DFT-PBEsol run on LiFeO2 (space group #141), moments aligned in the same direction finished: lattice parameter along the a axis = 3.987 Å, unit-cell parameter c = 8.115 Å, mass density = 4.879 g/cm³, mean nearest-neighbour (NN) spacing = 1.947 Å [lab value: LiFeO2 (cubic, Fm-3m): density 4.368 g/cm³ (single crystal); LiFeO2 (α, ordered tetragonal, I41/amd): a = 4.057, c = 8.759 Å (annealed at 570 C)]
hybrid DFT (HSE06) run on Ge3Pb4C5 (space group #156) finished: N(E) within ~0.4 eV of E_F = 0.250 states/eV per atom
hybrid DFT (HSE06) run on LaYIn2O6 (space group P4/mmm) finished: computed VBM–CBM gap = 3.02 eV
DFT (r2SCAN) run on NbAlRu (space group #51) finished: V/N = 15.5 A^3/atom
hybrid DFT (HSE06) run on CaGe2S3 (space group #164) finished: mass density = 3.689 g/cm³, mean nearest-neighbour (NN) spacing = 2.750 Å, lattice parameter along the a axis = 3.906 Å, unit-cell parameter c = 9.588 Å, average nearest-neighbor distance at the 6-coordinate Ge site = 2.739 Å
WC run on AlCo3 (space group Pm-3m), spins 120° order finished: N(E) within ~0.2 eV of E_F = 1.774 states/eV per atom, mean carrier speed at the Fermi energy = 1.761 10⁵ m/s, largest local spin magnetic moment μ_spin = 0.055 Bohr magnetons, E − E(parallel-spin start) = 54.14 meV per Co atom
PBEsol+DMFT run on RhSn4 (space group #152), biaxially strained by -1% in the (11-20) plane finished: largest screened d-shell local moment in the paramagnetic phase = 0.000 Bohr magnetons, largest instantaneous d-shell magnetic moment = 1.149 Bohr magnetons, effective mass enhancement = 1.020
revTPSS run on GaB4N3P2 (space group #160) (remark: doubtful: the gap is so narrow that the bands may be inverted) finished: direction-averaged hole mass m_h (harmonic mean) = 0.397 m0
PET-OMat-S (machine-learned potential) run on TiRuCoAl (space group #47) finished: formation energy per atom = -0.68 eV per atom
DFT (r2SCAN) run on SrCoNi3O8 (space group #166) finished: N(E) within ~0.4 eV of E_F = 0.390 states/eV per atom, spin polarization ratio near the Fermi energy = 90.56 %, largest local spin magnetic moment μ_spin = 0.366 Bohr magnetons
DFT (r2SCAN) run on BaMg2P2O8 (space group #147), biaxially strained by -3% in the (0001) plane finished: energy relative to the unstrained structure = 10.66 meV/atom, average in-plane stress (tensile positive) = -3.484 GPa
hybrid DFT (HSE06) run on Zr3GeAs (space group #63) finished: incompressibility = 120 GPa
TM run on Ru5RhPt2 (space group #156) (remark: doubtful: it includes the strain energy of another functional's geometry) finished: formation energy per atom = 0.01 eV per atom
HSE12s run on TaCo (space group #123), constrained to the TaPd lattice finished: elastic constant C44 = 78.76 GPa, largest local spin magnetic moment μ_spin = 1.990 Bohr magnetons
r2SCAN+SOC run on Ba4Mg3Al (space group #123) finished: N(E) within ~0.2 eV of E_F = 0.809 states/eV per atom
DFT (r2SCAN) run on Zr2TiRh3 (space group #71) finished: computed VBM–CBM gap = 0.00 eV